Simulation summary

| formula | system | method | remark | energy relative to AbBcA BcAaB stacking [meV per unit cell] | interlayer spacing between the facing atomic planes [Å] |
|---|---|---|---|---|---|
| bilayer of α-In2Se3-type Ga2Te3 (fourfold side up) on α-In2Se3-type Ga2Te3 (fourfold side down) midway between AbBcA BcAaB and AbBcA CaBbC stacking | sites labeled bottom to top, uppercase for anions and lowercase for cations | r²SCAN+rVV10 | not checked against measurements; a layer's own planes slip at some shifts, so it may keep its form only by symmetry | 18.65 | 3.414 |